DFT results

A neutral Sc-on-In antisite in ScInN2 (space group R-3m) (32-atom cell, from the pure elements) was studied in PBE, where its defect formation enthalpy ΔH$_{f}$ equals -4.22 eV. A neutral gallium antisite on the zinc site (GaZn) in rhombohedral GaZnAlO$_{4}$ (space group R3m, No. 160) (supercell size: 28 atoms, reference: pure elements) was studied in SevenNet-l3i5 (machine-learned potential), where its defect formation enthalpy ΔH$_{f}$ equals -0.06 eV. Within PBE+D3(BJ), a neutral selenium antisite on the palladium site (SePd) (next to 6 Te) in trigonal ordered PdTeSe$_{0.5}$S$_{0.5}$ (space group P3m1, No. 156) (supercell size: 36 atoms, reference: pure elements) is found to have a defect formation enthalpy ΔH$_{f}$ of 1.19 eV. A neutral antimony antisite on the bismuth site (SbBi) in rhombohedral BiSbSeTe$_{2}$ (space group R3m, No. 160) (in-plane strain: +2.4% biaxial, plane: (0001), cell size: 35 atoms, μ$_{i}$ = μ$_{i}$(pure element)) was studied in vdW-DF2 (remark: doubtful: it includes the strain energy of another functional's geometry), where its defect formation enthalpy ΔH$_{f}$ equals 0.15 eV. Within PBEsol, a neutral Ga-on-P antisite in Ga2PAs (space group P3m1) (36-atom cell, from the pure elements) is found to have a defect formation enthalpy ΔH$_{f}$ of 2.17 eV. Within rVV10, a neutral interstitial lithium atom (Li$_{i}$) in trigonal Se (space group P3$_{1}$21, No. 152) (in-plane strain: +3% biaxial, plane: (0001), cell size: 27 atoms, μ$_{i}$ = μ$_{i}$(pure element)) (remark: doubtful) is found to have a defect formation enthalpy ΔH$_{f}$ of -0.78 eV. A neutral antimony antisite on the aluminum site (SbAl) (site 1 of 3) in monoclinic ordered In$_{0.4}$Al$_{0.6}$As$_{0.2}$Sb$_{0.8}$ (space group Cm, No. 8) (supercell size: 30 atoms, reference: pure elements) was studied in PBEsol+D3 (remark: doubtful: it includes the strain energy of another functional's geometry), where its defect formation enthalpy ΔH$_{f}$ equals 1.39 eV. A neutral niobium self-interstitial (Nb$_{i}$) in Nb$_{2}$AlC MAX phase (supercell size: 32 atoms, reference: pure elements) was studied in PBEsol, where its defect formation enthalpy ΔH$_{f}$ equals 3.26 eV. A neutral Pd interstitial in Ir2PtPdSi4 (space group Pm) (32-atom cell, from the pure elements) was studied in PBEsol, where its defect formation enthalpy ΔH$_{f}$ equals 2.50 eV. Within PBE, a neutral aluminum-site vacancy (VAl) (site 4 of 4) in monoclinic GaAl$_{2}$N$_{3}$ (space group Cm, No. 8) (supercell size: 36 atoms, reference: pure elements) (remark: doubtful: it includes the strain energy of another functional's geometry) is found to have a defect formation enthalpy ΔH$_{f}$ of 9.30 eV. A neutral arsenic antisite on the indium site (AsIn) in InAs (supercell of 32 atoms, under arsenic-rich conditions) was studied in r²SCAN (remark: doubtful: it includes the strain energy of another functional's geometry), where its defect formation enthalpy ΔH$_{f}$ equals 1.32 eV. Within LDA, a neutral scandium-site vacancy (VSc) (next to 3 Se and 3 Te) in a sheet of BiSc$_{3}$Se$_{2}$Te$_{3}$S (supercell size: 20 atoms, reference: pure elements) (remark: doubtful: it includes the strain energy of another functional's geometry) is found to have a defect formation enthalpy ΔH$_{f}$ of 4.47 eV. A neutral molybdenum-site vacancy (VMo) in cubic MoTi (space group Pm$\bar{3}$m, No. 221) (supercell of 32 atoms, under molybdenum-rich conditions) was studied in PBE (remark: doubtful: it includes the strain energy of another functional's geometry), where its defect formation enthalpy ΔH$_{f}$ equals 1.72 eV. A neutral N vacancy (site 1 of 3) in Hf3Zr2N5 (space group C2/m) (30-atom cell, from the pure elements) was studied in r²SCAN (remark: doubtful), where its defect formation enthalpy ΔH$_{f}$ equals 3.63 eV. Within r²SCAN, a neutral magnesium-site vacancy (VMg) in rhombohedral ordered Mg$_{0.5}$Zn$_{0.5}$O (space group R3m, No. 160) (supercell size: 28 atoms, reference: pure elements) is found to have a defect formation enthalpy ΔH$_{f}$ of 9.02 eV. Within PBE, a neutral arsenic antisite on the boron site (AsB) in tetragonal In$_{2}$BP$_{2}$As (space group I$\bar{4}$m2, No. 119) (supercell size: 30 atoms, reference: pure elements) (remark: doubtful: it includes the strain energy of another functional's geometry) is found to have a defect formation enthalpy ΔH$_{f}$ of -0.70 eV.